{"compound": "ordered AlP₀.₅As₀.₅ (11-20)", "space_group": "R3m, #160", "system": "7.9 Å thick film", "method": "r2SCAN+D4", "ionisation energy [eV]": 5.85}
{"compound": "alpha-cristobalite silica (100)", "system": "10.2 Å thick film", "method": "LAK", "ionisation energy [eV]": 7.46, "measured": "SiO2 (amorphous): ionisation energy 9.4 eV"}
{"compound": "InAlS₃ (11-20)", "space_group": "R3c, #161", "system": "9.4 Å thick film", "method": "PBE0@PBE", "ionisation energy [eV]": 7.23}
{"compound": "Si2Ge2H", "system": "sheet", "method": "DFT-LDA", "ionisation energy [eV]": 3.97}
{"compound": "rock-salt PbTe", "space_group": "Fm-3m", "system": "(001) surface, 9.8 Å film", "method": "GGA-PBEsol", "ionisation energy [eV]": 4.28, "measured": "PbTe (Fm-3m): ionisation energy 5 eV (photoemission threshold)"}
{"compound": "boron arsenide", "space_group": "P6₃/mmc, #194", "system": "ultrathin sheet, 1L nanosheet", "method": "r²SCAN", "ionisation energy [eV]": 5.12}
{"compound": "MgCd2Te3", "space_group": "Imm2", "system": "(010) surface, 6.9 Å film", "method": "PBE+D3", "ionisation energy [eV]": 5.50}
{"compound": "InTeI", "space_group": "P2₁/c, #14", "system": "ultrathin sheet, 2 layers thick", "method": "PBE+D3(BJ)", "ionisation energy [eV]": 5.99}
{"compound": "alpha-tin monoxide", "space_group": "P4/nmm, #129", "system": "ultrathin sheet, 2 layers thick", "method": "r2SCAN+rVV10", "ionisation energy [eV]": 4.78, "measured": "SnO (P4/nmm): ionisation energy 4.65 eV (film, p-type, measured in air, photoelectron spectroscopy in air)"}
{"compound": "InAlAsP", "space_group": "P3m1", "system": "(11-20) surface, 4.1 Å film", "method": "GGA-PBE", "ionisation energy [eV]": 5.64}
{"compound": "Al2SeS", "system": "sheet", "method": "GGA-PBE", "ionisation energy [eV]": 6.01}
{"compound": "Hg2SeTe", "space_group": "P3m1", "system": "(11-20) surface, 6.9 Å film", "method": "GGA-PBE", "ionisation energy [eV]": 5.38}
{"compound": "RbBa₂PCl₂ (11-20)", "space_group": "P-6m2, #187", "system": "4.5 Å thick film", "method": "GGA-PBE", "ionisation energy [eV]": 3.02}
{"compound": "Zn₃S₂Se (010)", "space_group": "Imm2, #44", "system": "17.3 Å thick film", "method": "PBEsol+D3(BJ)", "ionisation energy [eV]": 5.76}
{"compound": "lonsdaleite (carbon)", "space_group": "P6₃/mmc, #194", "system": "(0001) surface plane, H-passivated thin film, t = 18.7 Å", "method": "HSE06@PBE", "ionisation energy [eV]": 3.62}
{"compound": "anatase-type zirconia (001)", "system": "5.4 Å thick film", "method": "HSE06@PBE", "ionisation energy [eV]": 7.13}